Calculated properties

polar o-HfO<sub>2</sub> with 12.5% of the cations replaced by Ce, biaxially strained (0%) (111) film, single Hf<sub>28</sub>Ce<sub>4</sub>O<sub>64</sub> SQS, coherent polarization reversal by exchange of the polar and nonpolar spacer layers
functional: DFT (r2SCAN)
remark: not checked against measurements
energy of the polarization-reversed state with respect to the starting state, for a fixed dopant arrangement: 6.2 meV per formula unit
half the switched polarization along c: 46.6 μC/cm2

polar orthorhombic (Pca21) Hf0.5Zr0.5O2 with Ta on 12.5% of the cation sites and N on 6.25% of the anion sites, stress-free, one quasi-random Hf14Zr14Ta4O60N4 cell, uniform polarization reversal with the polar and spacer layers swapping roles
functional: DFT (LDA)
remark: not checked against measurements
energy of the polarization-reversed state with respect to the starting state, for a fixed dopant arrangement: 43.8 meV per formula unit
half the switched polarization along c: 59.6 μC/cm2

polar orthorhombic (Pca21) HfO2 with Sc on 3.12% of the cation sites and V on 3.12% of the cation sites, stress-free, one quasi-random Hf30ScVO64 cell, uniform polarization reversal with the polar and spacer layers swapping roles
functional: DFT-PBEsol
remark: not checked against measurements
energy of the polarization-reversed state with respect to the starting state, for a fixed dopant arrangement: -0.7 meV per formula unit
half the switched polarization along c: 51.0 μC/cm2

polar orthorhombic (Pca21) HfO<sub>2</sub> with Er on 6.25% of the cation sites and compensating vacancies on 1.56% of the O sites, biaxially strained (0%) (001) film, single Hf<sub>30</sub>Er<sub>2</sub>O<sub>63</sub> SQS, coherent polarization reversal by exchange of the polar and nonpolar spacer layers
functional: DFT (LDA)
remark: not checked against measurements
energy of the polarization-reversed state with respect to the starting state, for a fixed dopant arrangement: 17.2 meV per formula unit
half the switched polarization along c: 51.8 μC/cm2

Y/Nb co-substituted Pca2₁ HfO<sub>2</sub> (Y on 6.25% of cation sites, Nb on 6.25% of cation sites), biaxially strained (0%) (001) film, single Hf<sub>28</sub>Y<sub>2</sub>Nb<sub>2</sub>O<sub>64</sub> SQS, coherent polarization reversal by exchange of the polar and nonpolar spacer layers
functional: DFT (r2SCAN)
remark: not checked against measurements
energy of the polarization-reversed state with respect to the starting state, for a fixed dopant arrangement: -1.5 meV per formula unit
half the switched polarization along c: 51.5 μC/cm2

polar o-Hf<sub>0.75</sub>Zr<sub>0.25</sub>O<sub>2</sub> with 3.12% of the cations replaced by Ge, fully relaxed at zero stress, one Hf<sub>23</sub>Zr<sub>8</sub>GeO<sub>64</sub> special quasirandom structure, uniform switching path that exchanges the polar and spacer layers
functional: DFT (LDA)
remark: not checked against measurements
energy of the polarization-reversed state with respect to the starting state, for a fixed dopant arrangement: -1.2 meV per formula unit
half the switched polarization along c: 53.3 μC/cm2

La/V co-substituted Pca2₁ HfO<sub>2</sub> (La on 3.12% of cation sites, V on 3.12% of cation sites), fully relaxed at zero stress, one Hf<sub>30</sub>LaVO<sub>64</sub> special quasirandom structure, uniform switching path that exchanges the polar and spacer layers
functional: DFT (r2SCAN)
remark: not checked against measurements
energy of the polarization-reversed state with respect to the starting state, for a fixed dopant arrangement: -0.2 meV per formula unit
half the switched polarization along c: 46.2 μC/cm2

polar orthorhombic (Pca21) HfO<sub>2</sub> with Gd on 6.25% of the cation sites and compensating vacancies on 1.56% of the O sites, biaxially strained (+1%) (111) film, single Hf<sub>30</sub>Gd<sub>2</sub>O<sub>63</sub> SQS, coherent polarization reversal by exchange of the polar and nonpolar spacer layers
functional: r2SCAN+rVV10
remark: not checked against measurements
energy of the polarization-reversed state with respect to the starting state, for a fixed dopant arrangement: 16.3 meV per formula unit
half the switched polarization along c: 46.0 μC/cm2
out-of-plane spontaneous polarization: 26.4 μC/cm2